formula, space group, system, theory, remark, result, lab value
silicon-XII, -, "(112̄0) face, H-passivated thin film, t = 7.0 Å", r2SCAN, -, distance between the film's outermost nuclei other than H 6.785 Å; shortest distance between two atoms other than H 2.310 Å, -
orthorhombic Cu₃Ni, Cmmm, "neutral Cu vacancy defect (next to 10 Cu and 2 Ni), 32-site supercell", PBEsol, -, mean outward shift of the defect site's first shell of neighbours -0.030 Å; largest shift of a host atom 0.035 Å, -
trigonal Li₂ClBr, P3m1, "(112̄0) face, 8.0-Å-thick slab", PBEsol, -, electron affinity 1.9 eV, -
tetragonal CdCu₂SiSe₄, I4̄, -, PBEsol, -, lattice constant a 5.612 Å; lattice constant c 11.22 Å, -
D0a Ni₃Nb, -, "(100) face, 6.4-Å-thick slab", r2SCAN, doubtful: it includes the strain energy of another functional's geometry, surface energy 2.3 J/m2, -
rock-salt ScSe, Fm-3m, "(001) surface, 5.4 Å film", r2SCAN, -, density of states within about 0.2 eV of the Fermi level 0.478 states/eV per atom, -
cubic SnSi₇, P4̄3m, -, PBE, -, shear modulus (Hill average) 53.67 GPa; Young's modulus (Hill average) 131.2 GPa; energy of mixing from Si and Sn in the Fd-3m structure 80.81 meV/atom; Poisson's ratio (Hill average) 0.222; Vickers hardness (empirical estimate) 8.105 GPa; longitudinal speed of sound in a polycrystal 7.118 km/s, -
hexagonal HCdOCl, P6₃mc, "(112̄0) face, 5.5-Å-thick slab", HSE06@PBE, -, calculated smallest direct gap 4.527 eV, -
HfSnSeS3, C2/m, -, PBE+D3(BJ), -, shear modulus (Hill average) 21.19 GPa; Young's modulus (Hill average) 53.11 GPa; highest zone-centre vibration of the computed cell 322.2 cm⁻¹; energy of mixing from Sn2SeS3 and Hf2SeS3 in the P-3m1 structure 49.79 meV/atom; Poisson's ratio (Hill average) 0.253, -
Mg6TeSe5, P31m, -, LDA, -, volume 27 Å³/atom, -
Hg2Zn2Se2TeS, R3m, "(11-20) surface, 4.3 Å film", LDA, -, ionization energy 5.8 eV, -
cubic SnS₂ (tin(IV) sulfide), Fd3̄m, "(001) face, 5.2-Å-thick slab", PBE, doubtful: it includes the strain energy of another functional's geometry, surface energy 0.3 J/m2, -
rhombohedral ZnSiPAs, R3m, "neutral As antisite on the P site, vs. pure elements, 28 atoms/cell", revPBE+D3(BJ), doubtful: it includes the strain energy of another functional's geometry, defect formation energy 0.5 eV, -
orthorhombic Ta₂O₅ (tantalum(V) oxide), Cmmm, "(010) face, 6.5-Å-thick slab", r2SCAN+D3(BJ)-ATM, -, calculated band gap 2.4 eV, bulk Ta2O5 (phase not stated): band gap 4.1 eV (approximate value)
As₂Te₃ (arsenic(III) telluride), -, "S substituting for As (3-fold site) in a sheet, with 25% sulfur", rSCAN, doubtful, work function 4.6 eV, -
tetragonal PdPtSi, I4̄m2, "(100) face, 4.0-Å-thick slab", SevenNet-l3i5 (machine-learned potential), doubtful, surface energy 1.2 J/m2, -